crystal, symmetry, system, theory, calculated band gap [eV]
intermetallic NbW2Mo2, "Fmmm, orthorhombic", under biaxial strain of +1% in the (100) plane, PBEsol, 0.00